Li-substituted ZnSe (F-43m, 1.56% Li occupancy on the Zn site, 3.4×10²⁰ cm⁻³), periodic charge-neutral doping, pristine r2SCAN lattice constants, SOC not included by LAK on r2SCAN geometries (remark: not checked against measurements) -> number of free holes per dopant 1
Mg-substituted GaP (F-43m, Ga-site dopant fraction 6.25%, dopant concentration 1.5×10²¹ cm⁻³), periodic charge-neutral doping, pristine r2SCAN lattice constants, SOC not included by LAK on r2SCAN geometries (remark: not checked against measurements) -> number of free holes per dopant 1
γ-InSe (R3m) with As on 3.12% of the Se sites (5.3×10²⁰ cm⁻³), bulk layered crystal, periodic array of neutral dopants, site beside 3 In (in its layer's lower half, along z), at the undoped r2SCAN+rVV10 lattice, site symmetry 3m, no spin-orbit coupling by TASK on r2SCAN+rVV10 geometries (remark: not checked against measurements; another form is close in energy, and other methods may prefer it) -> number of free holes per dopant 1
N-substituted ZnSe (F-43m, 1.56% N occupancy on the Se site, 3.4×10²⁰ cm⁻³), periodic charge-neutral doping, pristine r2SCAN lattice constants, SOC not included by TASK on r2SCAN geometries (remark: not checked against measurements) -> number of free holes per dopant 1
Na-substituted CdTe (F-43m, 6.25% Na occupancy on the Cd site, 9.0×10²⁰ cm⁻³), neutral dopants in a periodic supercell, lattice constants fixed at the undoped r2SCAN+rVV10 values, without SOC by LAK on r2SCAN geometries (remark: not checked against measurements) -> number of free holes per dopant 1
GaAlAs2 (P-4m2) with Cd on 6.25% of the Al sites (6.8×10²⁰ cm⁻³), ordered alloy, periodic array of neutral dopants, at the undoped r2SCAN lattice, no spin-orbit coupling by TASK on r2SCAN geometries (remark: not checked against measurements) -> number of free holes per dopant 1
C-substituted GaSb (F-43m, Sb-site dopant fraction 6.25%, dopant concentration 1.1×10²¹ cm⁻³), neutral dopants in a periodic supercell, lattice constants fixed at the undoped r2SCAN+rVV10 values, without SOC by LAK on r2SCAN geometries (remark: not checked against measurements) -> number of free holes per dopant 1
2H-MoS2 (P63/mmc) with Sb on 2.08% of the S sites (7.7×10²⁰ cm⁻³), bulk layered crystal, periodic array of neutral dopants, at the undoped r2SCAN+rVV10 lattice, no spin-orbit coupling by r2SCAN on r2SCAN+rVV10 geometries (remark: not checked against measurements; one dopant per cell can't show mixed charge states) -> number of free holes per dopant 1
2H-WSe2 (P63/mmc) with V on 4.17% of the W sites (6.7×10²⁰ cm⁻³), bulk layered crystal, periodic array of neutral dopants, at the undoped r2SCAN+rVV10 lattice, no spin-orbit coupling by r2SCAN on r2SCAN+rVV10 geometries (remark: not checked against measurements) -> number of free holes per dopant 1